Calculated properties

rock salt Al0.75Sc0.25N with Ca on 2.08% of the cation sites and Hf on 2.08% of the cation sites (stress-free, one quasi-random Al34Sc12HfCaN48 cell) was studied in r2SCAN+rVV10, where its mean Bader charge of Al equals 2.52 e, its mean Bader charge of Sc equals 1.89 e, its mean Bader charge of Ca equals 1.36 e, its mean Bader charge of Hf equals 2.42 e and its mean Bader charge of N equals -2.34 e.